Calculated properties

Within r²SCAN, Zn incorporated on the W sublattice (Zn_W) in WO3 (tungsten trioxide) (P21/c) (remark: this charge state isn't settled) is found to have a r_min(Zn–O), charge state q = +1 of 1.86 angstrom, a displacement of Zn from the lattice site in charge state +1 of 0.80 angstrom, a r_min(Zn–O), charge state q = 0 of 1.86 angstrom, a displacement of Zn from the lattice site in charge state 0 of 0.65 angstrom, a r_min(Zn–O), charge state q = -1 of 1.91 angstrom and a displacement of Zn from the lattice site in charge state -1 of 0.54 angstrom.
Within r²SCAN on HSE06 geometries, Hf on Al's site next to N on O's site in θ-Al2O3 (C2/m) (charge -1, spin 1/2, on the Al site with 6 O at a mean 1.93 Å and the O site with 4 Al at a mean 1.93 Å, about Cs symmetry, nucleus: O with 2 Al at 1.75 to 1.80 Å and 1 Hf at 2.04 Å, 2.04 Å from the atom with the most spin, mean of 2 alike) (remark: in a test radical the isotropic part was over 25% off the all-electron value) is found to have an isotropic ¹⁷O hyperfine constant A_iso of -41.9 MHz and a ¹⁷O dipolar hyperfine coupling T (A∥ = a_iso + 2T) of -8.30 MHz.
Within HSE06, the W-O pair (W_In–O_i) in c-indium oxide (most stable configuration of each charge state) (remark: an unsure charge correction; not checked against measurements) is found to have a relaxation volume in charge state +3 with the Fermi level at the valence band maximum of 7.5 Å³ and a relaxation volume (charge state +3, electron reservoir at the CBM) of 25.3 Å³.
Al on C's site next to Al on C's site in C (Fd-3m) (charge +1, spin 1/2, about Cs symmetry, nucleus: C with 3 C at 1.49 to 1.63 Å and 2 Al at 1.79 to 2.26 Å, 4.17 Å from the atom with the most spin) was studied in HSE06, where its isotropic ¹³C hyperfine coupling constant equals 8.99 MHz, its anisotropic ¹³C HFC A_aniso (A∥ = A_iso + 2A_aniso) equals 4.29 MHz, its atomic spin population (Voronoi partitioning) equals 0.032 electrons, its l = 0 projected spin population in the atom's PAW sphere equals 0.002 electrons and its local p-channel spin population (PAW-sphere projection) equals 0.022 electrons.
Within HSE06 on r²SCAN geometries, an In atom (bonded to 5 O; 3.74 Å from the defect) at an O vacancy (charge +2; the missing O was bonded to 4 In; nearest metals In at 2.2 Å, In at 2.3 Å, In at 2.3 Å, In at 2.5 Å and In at 3.6 Å) in In-Ga-O in the amorphous phase (In:Ga at. ratio 2:1) (remark: such values missed their lab check, which had only other elements; a learned potential made the glass) is found to have a ¹¹⁵In quadrupolar coupling constant C_Q of 135 MHz.
the molecular H2 interstitial defect in a-InGaZnO4 cooled at a rate of 3 K ps⁻¹ (averaged over void-adjacent sites) was studied in HISS + transition-state theory with r²SCAN prefactors (remark: a learned potential made the glass; not checked against measurements), where its log10 of the per-second rate of H2 relocation over the lowest barrier, 0 charge state, 100 °C equals 0.1.
gaseous InMe2(NHMe) (name: dimethyl(methylamido)indium) was studied in G0W0@ωB97X-D3(BJ)//ωB97X-D3(BJ), where its binding energy of occupied level 1, counted from the highest, with levels of like energy grouped equals 8.2 eV.
Within ωB97M-V/SMD//B3LYP-D4 with 12 explicit outer waters and a learned potential's vibrations, the aqueous conversion of [Y(C2H7O7P2)(H2O)6]²⁺ (square antiprismatic, singlet, ligand bound by 2 phosphoryl O, protonated at alcohol O and phosphoryl O ×3) to [Y(C2H7O7P2)(H2O)8]²⁺ (tricapped trigonal prismatic, singlet, ligand bound by 1 phosphoryl O, protonated at alcohol O and phosphoryl O ×3) (balanced by liquid water; ligand, in any protonation state: 1-hydroxyethane-1,1-diphosphonate) (remark: not checked against measurements; unsure by about 10 kJ/mol) is found to have a Gibbs energy change under standard-state conditions at 25 °C of 8.0 kJ mol⁻¹.
An O atom (bonded to 4 In; 3.99 Å from the defect) at interstitial H (charge +1; as a hydroxyl; nearest metals In at 2.6 Å, In at 2.7 Å, In at 2.7 Å, In at 2.8 Å and In at 2.8 Å) in amorphous In-Zn oxide (In:Zn = 5:1) was studied in HSE06 on r²SCAN geometries (remark: such values missed their lab check; a learned potential made the glass), where its NQCC C_Q for ¹⁷O equals 4.72 MHz.
Within B3LYP-D4/C-PCM, the first transition state in the aqueous cleavage of the Si-O bond of SiF-O at a bridgehead of the cage Si(OSiH2O)3SiH (a cluster model of SiO2) by H3PO4 (3 further explicit waters, etchant at 1 mol/L, associative path; at this point: Si-O forms) is found to have an internuclear distance of the scissile Si–O bond to the leaving group of 1.650 angstrom, an imaginary-mode frequency νi (magnitude) of 102 cm-1, an incipient Si–O bond length of 2.183 angstrom and an entering group–reaction centre–leaving group angle of 83 °.
Within r²SCAN+rVV10, the etch step (*Si)2(*SiH)CH + H(g) → (*Si)(*SiH)CH2 + *Si• (H• breaking the C-Si back bond, from the C side; C in place of the reacting Si atom) on Si(100)(2×1) with two H atoms per dimer (one on each Si) (supercell cross-section 1.18 nm²) (remark: its k-points omit Γ, so the gap may be too wide) is found to have a calculated energy gap Eg of the thin slab with its surface states prior to the reaction of 1.64 eV and a calculated thin-slab band gap including surface states after the reaction step and removal of any gaseous product of 0.93 eV.
Within r²SCAN+rVV10, the reaction Sn-O + H2 → Sn-H + H-O of one molecule with one Sn-O bond in amorphous ZnSnO3 (mean over 2 typical bonds) (remark: barely checked against measurements; a learned potential made the glass; probably about 0.2 eV too low, to judge by coupled cluster on molecules; the search is unsure in glasses with a metal; reducing the cations instead may be far more favourable; many such bonds gave no path; the molecule may have easier ways to react; at some sites the attacked bond doesn't fully break) is found to have a transition-state energy relative to the gas-phase molecule and pristine glass of 1.81 eV.
a 4-atom Ti cluster on β-Si3N4(10-10) with 4.5 NH2 and 4.5 NH per nm² (lowest heaped or upright form) was studied in r²SCAN+rVV10, where its shortest intracluster Ti–Ti distance equals 2.49 angstrom, its shortest distance to a surface N atom equals 2.09 angstrom, its net Bader charge of the cluster equals 1.43 e, its cluster-projected net spin moment, Hirshfeld scheme equals 3.9 μB and its cluster adhesion energy referenced to the unrelaxed gas-phase cluster in its supported shape (positive means bound) equals 4.43 eV.
Within PBE0-D3(BJ)/SMD//B3LYP-D4, the aqueous cleavage of the Si-N bond of Si(NH2)2F-N(SiH3)2 (a cluster model of silicon nitride) by HO2⁻ (keeping its O-O bond) (3 further explicit waters, etchant at 1 mol/L, associative path) (remark: this method missed its lab check; probably overstates the barrier, as another protonated group would leave first; ωB97M-V's Si-N barriers are far below those from measured etch rates) is found to have a maximum Gibbs energy rise from the reactants or any minimum to a later transition state at 25 °C of 73.8 kJ mol⁻¹ and a base-10 logarithm of the per-bond Eyring rate in s⁻¹ at 25 °C and an etchant concentration of 1 mol L⁻¹ of -0.1.
An In atom (bonded to 5 O at 2.06 to 2.62 Å) in a-InGaZnO (In:Ga:Zn = 2:3:1) (defect-free quenched configuration #3) was studied in HSE06 on r²SCAN geometries (remark: such values missed their lab check, which had only other elements; a learned potential made the glass), where its ¹¹⁵In quadrupolar coupling constant C_Q equals 551 MHz.
Within HSE06, near-interface N vacancy in Al2SiO5/GaN(0001) (1.5 Å into GaN from interface 1, Ga-polarity (0001) face of GaN touching Al2SiO5, 4 bonds to Ga) (remark: one site in one model) is found to have a net magnetic moment (spin only) in charge state -3 of 0.00 μB and a smallest Ga-Ga interatomic distance across the vacant site (charge state -3) of 2.47 angstrom.
the gas-phase protolysis ScCp2Cl + HCl → ScCpCl2 + CpH was studied in transition-state theory with Eckart tunneling on r²SCAN-D4//ωB97X-D3(BJ) (remark: the same calculation in ωB97M-V missed its lab check on rates), where its log₁₀[k∞(100 °C)/(cm³ molec⁻¹ s⁻¹)] equals -12.2, its log₁₀[k∞(200 °C)/(cm³ molec⁻¹ s⁻¹)] equals -12.5, its log₁₀[k∞(300 °C)/(cm³ molec⁻¹ s⁻¹)] equals -12.7 and its log₁₀[k∞(400 °C)/(cm³ molec⁻¹ s⁻¹)] equals -12.8.
Within r²SCAN, interstitial S in wurtzite BeO (P63mc) (in the lowest form on its migration path) (remark: a rival form or path lies close; not checked against measurements) is found to have a lowest of the three principal elastic dipole components, charge +2, Fermi level pinned to the VBM (positive = lattice dilation) of 22.8 eV, a middle eigenvalue of the elastic dipole tensor, charge state +2, EF at the valence band maximum (positive for lattice expansion) of 24.8 eV and a P_max(q = +2, EF = E_VBM), largest eigenvalue of the elastic dipole tensor (positive = expansion) of 39.2 eV.
Within r²SCAN, In diffusing by the vacancy mechanism in TaC (tantalum carbide) (Fm-3m) (at a C lattice site with a paired C vacancy, rich limits bounded by the pure elements or by spontaneously forming vacancies, no competing compounds included) (remark: this method missed its lab check; diffusion in real samples may be far faster) is found to have an activation energy of diffusion with equilibrium vacancies, Ta-rich of 2.89 eV and an activation energy of diffusion with equilibrium vacancies, C-rich of 3.52 eV.
the reaction MoH2Cp2* → MoH2(cyclo[CCHCHCHCH])(Cp)* + H* on Mo(111) was studied in r²SCAN+rVV10//rev-vdW-DF2 (remark: the same calculation in rev-vdW-DF2 missed its lab check; an adsorbate's ring lies on the surface, and has nearly left its metal; it probably has a faster way to split; only an estimate, as no saddle converged; further bonds break past the saddle), where its activation energy from the adsorbed reactant equals 1.31 eV.
a single W adatom on monolayer h-BN under 1.5% of biaxial tension was studied in rev-vdW-DF2 (remark: the same calculation in r2SCAN+rVV10 missed its lab check on barriers; the saddle is unconfirmed; assumes that the spin changes freely along the path; functionals disagree on its spin), where its lowest hopping diffusion barrier equals 0.067 eV.
Within ωB97M-V/SMD//B3LYP-D4 with no outer waters, the aqueous conversion of [Hf(C7H3NO4)(OH)2(H2O)2] (pentagonal bipyramidal, singlet, ligand bound by 2 carboxyl O and 1 ring N) to [Hf(C7H3NO4)(OH)2(H2O)3] (dodecahedral, singlet, ligand bound by 2 carboxyl O and 1 ring N) (balanced by liquid water; ligand, in any protonation state: dipicolinate) (remark: not checked against measurements) is found to have a Gibbs energy change under standard-state conditions at 25 °C of 19.4 kJ mol⁻¹.
the gas-phase reaction BMe2(SiCl3) → BMe2 + SiCl3 was studied in a collision-limit estimate on ωB97M(2)//PBE0-D3(BJ) (remark: not checked against measurements), where its upper limit of log10 k∞ (k∞ in s⁻¹) at 200 °C equals -22.2, its upper limit of log10 k∞ (k∞ in s⁻¹) at 300 °C equals -14.9 and its upper limit of log10 k∞ (k∞ in s⁻¹) at 400 °C equals -9.8.
Within HSE06, Si on C's site next to Si on C's site in 4H-SiC (P63mc) (4H polytype, charge +1, spin 1/2, on the hexagonal site of C and the hexagonal site of C, about Cs symmetry, nucleus: C with 4 Si at 1.81 to 1.92 Å, 3.21 Å from the atom with the most spin) is found to have a principal ¹³C hyperfine coupling constant of smallest magnitude of -1.38 MHz, an intermediate-magnitude principal value of the ¹³C hyperfine tensor of -1.90 MHz, a principal ¹³C hyperfine coupling constant of largest magnitude of 6.41 MHz and a core polarisation term of the ¹³C isotropic HFCC of -2.56 MHz.